First-principles data

1. YTiSbO6 (Pna21): r2SCAN magnetic moment per atom 0.00 Bohr magnetons per atom
2. Heusler SnPt$_{2}$Sc: the RPA on two polymorphs (on r2SCAN's orbitals) random-phase approximation (RPA) energy referenced to the alternative crystal structure 45 meV/atom
3. tetragonal Zn$_{3}$Li$_{2}$Ge$_{3}$P$_{4}$S$_{4}$ (P-4, #81): HSE06 theoretical smallest direct gap 2.47 eV, density 3.52 g/cm^3, decomposition energy (negative if stable) 21 meV/atom
4. hexagonal IrSCl (P6$_{3}$mc, #186): HSE06 with spin-orbit coupling where it matters, averaged at 300 K, over all directions ⟨m$_{h}$*⟩ (HSE06) 1.44 m_e